## MnZrSe3 in No. 11
r2SCAN+rVV10 results
m_e* along b: 0.24 m₀
conduction-band effective mass at 6° from [101]: 1.8 m₀
effective electron mass at 21° to the a direction: 3.9 m₀

## Ti4Nb2In2C in No. 139
r²SCAN results
C-site V_zz: -0.79 ×10²¹ V/m²
(V_xx − V_yy)/V_zz at the C site: 0.00